{"compound": "Al5Co4Si3", "space_group": "P-43m, cubic", "method": "PET-OMAD-S (machine-learned potential)", "transverse acoustic velocity vT in polycrystalline form [km/s]": 3.631, "Debye temperature from elastic wave velocities [K]": 504.8}
{"compound": "Cu2O4Si", "space_group": "I-42d, tetragonal", "system": "biaxial ε∥ = -0.8%, (001) plane", "method": "MS-B86bl", "computed band gap Eg [eV]": 0.0}
{"compound": "Au3Zr", "space_group": "I4/mmm, tetragonal", "method": "r²SCAN", "volume [Å^3/atom]": 18}
{"compound": "As2In3N", "space_group": "Cmc21, orthorhombic", "method": "B3PW91", "computed band gap Eg [eV]": 0.6}